Computed values

When trigonal Y2Zn6Ge3 (#157) is calculated with r²SCAN, the density of states within about 0.4 eV of the Fermi level is 0.159 states/eV per atom.
We ran HSE06 on orthorhombic RhCu5 (#65) and found that its density of states within about 0.4 eV of the Fermi level is 0.285 states/eV per atom.
When He_i^{×} in cubic Rb2ReCl6 (#225) (36 atoms per supercell) is calculated with r²SCAN (remark: not the ground state), the calculated widest gap near the Fermi level is 1.781 eV and the calculated gap between filled and empty levels is 1.781 eV.
When a (010) slab of orthorhombic VRh5 (#65) (5.6 Å thick layer) is calculated with r2SCAN+SOC (remark: doubtful: it includes the strain energy of another functional's geometry), the surface energy is 2.3 J/m2.
We ran PBEsol on P_Ge (site 2 of 5) in orthorhombic Ge7C (#25) (3.57% P doping) and found that its density of states within about 0.4 eV of the Fermi level is 0.121 states/eV per atom.
When the (11-20) surface of Ni3AgAl4 (R3m) (6.8 Å film) is calculated with PBEsol, the calculated band gap is 0.0 eV.
When the (010) surface of Mn2TiS4 (Cm) (4.8 Å film) is calculated with PBEsol, the surface energy is 0.9 J/m2.
We ran PBEsol+DMFT on orthorhombic Fe6Ni8AlGa (#65) and found that its largest lasting moment of a d shell in the paramagnet is 2.124 μB and its largest instantaneous moment of a d shell is 2.517 μB.
When a (110) slab of orthorhombic VSnS4 (#74) (4.9 Å thick layer) is calculated with HSE06 (remark: doubtful: it includes the strain energy of another functional's geometry), the surface energy is 0.2 J/m2.
When a (010) slab of orthorhombic LiNd2O3H (#71) (5.5 Å thick layer) is calculated with PBEsol, the distance between the film's outermost nuclei is 4.261 Å and the shortest distance between two atoms is 1.713 Å.
We ran PBEsol on orthorhombic Zr4Ti4Zn4Ga3Si (#23) and found that its density is 6.702 g/cm³, its mean distance to the nearest neighbour is 2.803 Å, its lattice constant a is 5.824 Å, its lattice constant b is 7.708 Å, its lattice constant c is 11.65 Å and its mean distance from Ga to its 12 nearest neighbours is 2.855 Å.
We ran PBEsol on O_i^{×} in trigonal Hf5SSe9 (#156) (pure-element reservoirs, 45-atom supercell) (remark: doubtful: it includes the strain energy of another functional's geometry) and found that its formation energy is -2.0 eV.
We ran r²SCAN on Ni_Fe in L12-ordered Fe3Pt (1-in-24 replacement) (remark: doubtful: the cells may differ in a second way, such as a distortion that only some of them made, so their differences needn't come from the stated change) and found that its density of states within about 0.4 eV of the Fermi level is 0.730 states/eV per atom, its spin polarisation near the Fermi level is -70.20 % and its largest spin moment on one atom is 3.170 μB.
We ran LDA on V_Cd^{×} (site 2 of 8) in monoclinic Cd8SSeTe6 (#8) (pure-element reservoirs, 32-atom supercell) (remark: doubtful: it includes the strain energy of another functional's geometry) and found that its formation energy is 2.9 eV.
When a neutral He interstitial in KHO (P21/c) (24-atom cell, from the pure elements) is calculated with PBEsol, the formation energy is 0.5 eV.
When a (10-11)-cut slab of RhPt (~9 Å thick ({533} of the parent cubic lattice)) is calculated with r²SCAN, the density of states within about 0.2 eV of the Fermi level is 1.682 states/eV per atom.
When a (010) slab of orthorhombic TlCdSb (#62) (4.9 Å thick layer) is calculated with r2SCAN+SOC, the surface energy is 0.4 J/m2.
We ran LDA on monoclinic AlIn4As2Sb3 (#8) (remark: doubtful: it includes the strain energy of another functional's geometry) and found that its energy of mixing from In5As2Sb3 and Al5As2Sb3 in the Cm structure is 3.539 meV/atom.
When Tl4InI5 (Immm) is calculated with HSE06, the calculated smallest direct gap is 2.454 eV.
When a (110) slab of tetragonal Hf2FeIn (#123) (8.6 Å thick layer) is calculated with r²SCAN, the calculated band gap is 0.0 eV.
We ran mBEEF on a (010) slab of orthorhombic VCr (#65) (4.1 Å thick layer) and found that its density of states within about 0.2 eV of the Fermi level is 1.539 states/eV per atom.
We ran HSE06 on a (110) slab of tetragonal TiMo2 (#139) (8.8 Å thick layer) and found that its density of states within about 0.2 eV of the Fermi level is 0.631 states/eV per atom.
When Zr_Sc (site 2 of 5) in triclinic scandium sesquitelluride (#2) (1-in-16 replacement) is calculated with HSE06, the calculated widest gap near the Fermi level is 0.660 eV and the calculated gap between filled and empty levels is 0.000 eV.
When Ge_W (5-fold site) in α-La2W2O9 (1-in-4 replacement) is calculated with PBEsol (remark: doubtful: the cell isn't fully relaxed), the substitution energy is 6.1 eV.